Q: What does r²SCAN give for CuC32N8F16 (space group P-1)?
A: The modulus of rigidity (G) is 3 GPa and the Young's modulus E is 8 GPa.

Q: What does HSE06 give for MgZrO3 (space group R-3)?
A: The calculated VBM–CBM gap is 6.3 eV.

Task: estimate the HSE06 result for normal spinel MgAl₂O₄.
Answer: calculated VBM–CBM gap 7.2 eV

Task: estimate the HSE06 result for Cd5TeS4 (space group Cm).
Answer: mean atomic volume 27 Å³ per atom

Q: What does r²SCAN give for HfSi2 (space group Fddd)?
A: The crystal density is 8.12 g/cm3, the E_compound − E_competing phases is 88 meV per atom, the cohesive energy is 5.72 eV per atom and the electronic density of states at the Fermi level N(EF) is 0.29 per eV per atom.
Experimentally, HfSi2 (orthorhombic, Cmcm) has a density of 8.03 g/cm³ (theoretical (X-ray) density).

Q: What does derived from a search for surface states (r²SCAN) give for Zn₂GaPN₄ (space group I-4)?
A: The fraction of the bulk semilocal band gap retained at the surface is 55 %.

Task: estimate the PBEsol result for SrCuBi (space group P6₃/mmc).
Answer: K0 47 GPa

Task: estimate the r²SCAN result for Cs3MgF5 (space group I4/mcm).
Answer: mean atomic volume 22 Å³ per atom

Task: estimate the r²SCAN+D4 result for ScSbS₃(0001) surface (space group R-3m).
Answer: valence band maximum below the vacuum level 6.8 eV

Task: estimate the r²SCAN result for quadruple perovskite YCu₃V₄O₁₂.
Answer: modulus of rigidity (G) 115 GPa and Young's modulus E 296 GPa

Task: estimate the r²SCAN result for the (001) surface of Mo3Pd5 (space group Pmm2).
Answer: r²SCAN adsorption energy of H -0.52 eV, r²SCAN adsorption energy of S -2.371 eV and E_ads(H) − E_ads(S) (r2SCAN) 1.86 eV

Task: estimate the r²SCAN result for the (100) surface of CeSiO4 (space group I41/amd).
Answer: adsorption energy of atomic hydrogen on a surface anion -1.29 eV